First-principles data

## Ag4OSe (P4mm, tetragonal)
SCAN+rVV10 results
cell volume per atom: 20.4 Å^3/atom